Computed values

SiO2/Si(001) (model 2), interstitial H (charge -1; at the interface; nearest its centre are H at 0.0 Å, Si at 1.5 Å and O at 2.3 Å) in a stack by PBEsol on HSE06 geometries (remark: atoms' shifts narrowly missed their lab check; one small model of the interface) -> change in initial-state Si 2p binding energy caused by the defect at one atom 3.7 Å from its centre -0.37 eV, change in initial-state Si 2p binding energy caused by the defect at one atom 3.8 Å from its centre -0.29 eV, change in initial-state O 1s binding energy caused by the defect at one atom 3.9 Å from its centre -0.23 eV, change in initial-state Si 2p binding energy caused by the defect at one atom 3.9 Å from its centre -0.26 eV